Simulation summary

Crystal	System	Theory	Remark	Segregation energy from an interstitial site in bulk MoSi2 (negative if bound) (most stable site) [eV]
F interstitial at the coincidence-lattice interface between tetragonal MoSi2(110) and Si-terminated 3C-SiC(111)	area per solute 0.71 nm², supercell with 4:9 surface cells, rotation angle 0.1°, in-plane strains in SiC of -2% and -2.3%	RPBE	not checked against measurements; an idealized interface, with no sites tried inside the SiC	-4.45
interstitial H at the coincidence interface of tetragonal MoSi2(110) with TiN(001)	area per solute 1.06 nm², supercell with 6:12 surface cells, rotation angle 1.7°, in-plane strains in TiN of 2.7% and -3.8%	PBEsol	not checked against measurements; an idealized interface, with no sites tried inside the TiN	-1.03
B interstitial at the (211) twin boundary of C11b-type MoSi2	area per solute atom of 0.85 nm²	PBEsol	not checked against measurements	-1.27